Simulation summary

formula  space group  case  functional  result  experiment
Ca2CdAs2  Cmc21  (010) surface  DFT-r2SCAN  E_surf 0.82 J m-2  -
NpPd8  I4/mmm, tetragonal  -  r²SCAN, with independent particles  film extinction coefficient at 193 nm 1.88; refractive index n of the film at 193 nm 1.09; thickness for OD 3 at 193 nm 60 nm  -
Zn5O2(AsO4)2  P-1, triclinic  -  r²SCAN+U  crystallographic density Dx 5.25 g/cm^3; energy above the lowest-energy combination of other phases 38 meV/atom  -
Ba7W4O19  C2/m, monoclinic  -  an optimally tuned hybrid (PBE-based)  optimally tuned short-range exact-exchange fraction 22.7 %; spread of the WF selected for tuning 1.55 Å²  -
LaPdP  P63/mmc  -  r²SCAN, quasi-harmonic to first order  average linear CTE at 300 K (r2SCAN) 10.5 ppm/K; r2SCAN average linear TEC in the range 300–1000 K 11.0 ppm/K; r2SCAN-calculated mean Grüneisen constant at 300 K 1.774; thermal pressure coefficient αK_T at 300 K calculated with r²SCAN 3.30 MPa/K  -
tetragonal BaO2  I4/mmm, tetragonal  -  PBE0  εs 15.3  static permittivity 10.7 (C11, at 2 MHz)
TlSe-type InGaTe2  I4/mcm, tetragonal  -  r²SCAN+rVV10, from the Fermi surface  ⟨ħω_p⟩ 0.58 eV  -
CaGa2S4  Cccm, orthorhombic  -  DFT-r2SCAN  lattice thermal conductivity along the a axis at 300 K from the Boltzmann transport equation with r2SCAN 5.44 W/(m K); lattice contribution to the thermal conductivity along b at 300 K (Boltzmann transport, r2SCAN meta-GGA) 1.95 W/(m K); c-axis lattice thermal conductivity at 300 K from the Boltzmann transport equation with r2SCAN 1.89 W/(m K); Λ at κ_cum/κL = 0.5 (r2SCAN phonon BTE, 300 K) 20.1 nm; average lattice thermal conductivity κL at 300 K without isotope scattering (Boltzmann transport equation, r2SCAN) 3.12 W/(m K); Γ_4ph/Γ_total of heat-carrying phonons at 300 K (r2SCAN, BTE) 8.0 %  -